First-principles data

BaGeP2 (I-42d); HISS; theoretical smallest valence-to-conduction band gap at the same k-point: 1.717 eV; reciprocal of the direction-averaged inverse hole effective mass: 0.390 m_e
LiCs2PO4 (Cmc21); HISS; theoretical width of the largest electronic gap close to EF: 6.991 eV; theoretical gap between the highest occupied and lowest unoccupied levels: 6.991 eV
AlIn2As3 (C2), (100) slab, 12.6 Å thick; HSE06; ionization potential (IP): 5.46 eV
FeNi4Al (C2/m), (100) surface, 15.2 Å film; PBEsol; magnetization M: 0.61 μB per atom